[r²SCAN+rVV10] wurtzite-phase Al0.86B0.14N (0001) layer between two grounded Ti-terminated TiN (111) contacts, 8 cation planes thick, ordered alloy with zigzag chains of the rarer cation, rock-salt TiN strained to fit the film, single domain (remark: not checked against measurements; an interface reacted): out-of-plane zero-field polarization of the structure in the film's middle (counted from the layered hexagonal structure) = 140.2 μC/cm², electric displacement field in the film's middle = 141.4 μC/cm², out-of-plane strain in the film's middle (relative to the bulk at the same in-plane lattice) = 0.2 %
[r²SCAN+rVV10] wurtzite-phase Al0.86Sc0.14N (0001) layer between two grounded N-terminated VN (111) contacts, 8 cation planes thick, ordered alloy with zigzag chains of the rarer cation, rock-salt VN strained to fit the film, abrupt single-domain model (remark: not checked against measurements; an electrode reconstructed): out-of-plane zero-field polarization of the structure in the film's middle (counted from the layered hexagonal structure) = 123.6 μC/cm², electric displacement field in the film's middle = 124.1 μC/cm², out-of-plane strain in the film's middle (relative to the bulk at the same in-plane lattice) = 0.0 %
[r²SCAN+rVV10] short-circuited Pt/o-Hf0.5Zr0.5O2/Pt heterostructure (polar Pca2_1 phase, all layers (111)-oriented), 6 cation planes thick, ordered alloy, fcc Pt strained to fit the film, abrupt single-domain model, polarization counted from cubic fluorite, with 1 O removed for each outermost cation at its top interface, polarized toward the top interface (remark: not checked against measurements; an electrode reconstructed; the film became polar in the plane at an interface): out-of-plane zero-field polarization of the structure in the film's middle (counted from cubic fluorite) = 18.9 μC/cm², electric displacement field in the film's middle = 15.8 μC/cm², out-of-plane strain in the film's middle (relative to the bulk at the same in-plane lattice) = 0.3 %
[r²SCAN+rVV10] a shorted capacitor of wurtzite Ga0.67Sc0.33N (0001) between C-ended TaC(111) electrodes, 8 cation planes thick, ordered alloy with zigzag chains of the rarer cation, rock-salt TaC strained to fit the film, abrupt single-domain model (remark: not checked against measurements): out-of-plane zero-field polarization of the structure in the film's middle (counted from the layered hexagonal structure) = 116.3 μC/cm², electric displacement field in the film's middle = 117.3 μC/cm², out-of-plane strain in the film's middle (relative to the bulk at the same in-plane lattice) = 0.1 %, mean out-of-plane polar cation-anion offset in the bulk = 0.58 Å
[r²SCAN+rVV10] a shorted capacitor of tetragonal (P4mm) BaTiO3 (001) on SrO-ended SrRuO3(001) and under Al(001), 17 cation planes thick, ending in TiO2, cubic perovskite SrRuO3 and fcc Al strained to fit the film, abrupt single-domain model, polarized away from the top interface, reached by spontaneous reversal from the opposite polarity (remark: not checked against measurements; an electrode reconstructed; carriers spilled into the film in r2SCAN+rVV10, so barriers and fields reflect a pinned band edge, not the interface): out-of-plane zero-field polarization of the structure in the film's middle = 37.2 μC/cm², electric displacement field in the film's middle = 37.9 μC/cm²
[r²SCAN+rVV10] metal–ferroelectric–metal stack (P4mm PbZr0.5Ti0.5O3 (001) film, IrO2 (101) electrodes with O termination, short-circuited), 11 cation planes thick, ending in PbO, ordered alloy, rutile IrO2 strained to fit the film, single domain (remark: not checked against measurements; the electrode is strained by up to 5.9%; an interface reacted): out-of-plane zero-field polarization of the structure in the film's middle = 80.1 μC/cm², electric displacement field in the film's middle = 78.9 μC/cm², out-of-plane strain in the film's middle (relative to the bulk at the same in-plane lattice) = -0.5 %
[r²SCAN+rVV10] a shorted capacitor of wurtzite Al0.67Sc0.33N (0001) between Mo(110) electrodes, 8 cation planes thick, ordered alloy with zigzag chains of the rarer cation, bcc Mo strained to fit the film, abrupt single-domain model, with 1/3 N added for each outermost cation at its top interface, polarized toward the top interface (remark: not checked against measurements): out-of-plane zero-field polarization of the structure in the film's middle (counted from the layered hexagonal structure) = 109.4 μC/cm², electric displacement field in the film's middle = 110.9 μC/cm², out-of-plane strain in the film's middle (relative to the bulk at the same in-plane lattice) = 0.5 %, mean out-of-plane polar cation-anion offset in the bulk = 0.50 Å
[r²SCAN+rVV10] wurtzite-phase ZnO (0001) layer between two grounded Hf-terminated HfN (111) contacts, 8 cation planes thick, rock-salt HfN strained to fit the film, single domain (remark: not checked against measurements; an interface reacted; a band edge is near the Fermi level in r2SCAN+rVV10, so carriers may spill into the film): out-of-plane zero-field polarization of the structure in the film's middle (counted from the layered hexagonal structure) = 84.9 μC/cm²
[r²SCAN+rVV10] a shorted capacitor of wurtzite Al0.67Sc0.33N (0001) between Pd(001) electrodes, 8 cation planes thick, ordered alloy with zigzag chains of the rarer cation, fcc Pd strained to fit the film, abrupt single-domain model (remark: not checked against measurements; the electrode is strained by up to 6.7%; an electrode reconstructed): out-of-plane zero-field polarization of the structure in the film's middle (counted from the layered hexagonal structure) = 102.2 μC/cm², electric displacement field in the film's middle = 100.6 μC/cm², out-of-plane strain in the film's middle (relative to the bulk at the same in-plane lattice) = -0.3 %